Within GGA-PBEsol, Cd2Si2SbPAs2 (C2) is found to have an electron effective mass m* of 0.07 m0.